First-principles data

HSE06 hybrid DFT run on monoclinic MnGa4O8 (C2/m) finished: calculated band gap = 3.3 eV
r2SCAN meta-GGA run on Zn15Ga (P-6m2) finished: formation energy = 0.0 eV per atom